First-principles data

formula  case  method  remark  total electron-impact ionization cross section at 200 eV [Å²]  total electron-impact ionization cross section at 500 eV [Å²]  total electron-impact ionization cross section at 1000 eV [Å²]
gaseous AlOF2  name: difluorooxoaluminium  binary-encounter-Bethe (BEB) theory on G0W0 levels//ωB97X-D3(BJ)  not checked against measurements  5.32  3.45  2.18
gaseous CH3CF2CH3  name: 2,2-difluoropropane  binary-encounter-Bethe (BEB) theory on G0W0 levels//ωB97X-D3(BJ)  not checked against measurements  8.35  5.21  3.24
gaseous ZrFCl3  name: trichlorofluorozirconium  binary-encounter-Bethe (BEB) theory on G0W0 levels//ωB97X-D3(BJ)  not checked against measurements  11.5  6.79  4.12
gaseous NbF2Cl3  name: trichlorodifluoroniobium  binary-encounter-Bethe (BEB) theory on G0W0 levels//ωB97X-D3(BJ)  not checked against measurements  12.8  7.73  4.74
gaseous CoI  name: cobalt monoiodide  binary-encounter-Bethe (BEB) theory on Hartree-Fock orbitals with an ωB97M-V threshold  not checked against measurements  6.94  4.24  2.64